Simulation summary

diamond cubic Si (Fd-3m), Cr on Si's site, charge 0, spin 1, about Td symmetry, nucleus: Si with 4 Si at 2.35 to 2.36 Å, 5.95 Å from the atom with the most spin, mean of 12 alike by HSE06 (remark: may be spin-contaminated; the isotropic part lacks core polarization) => isotropic ²⁹Si hyperfine coupling a 4.98 MHz, axial ²⁹Si hyperfine coupling b (A∥ = a + 2b) 1.11 MHz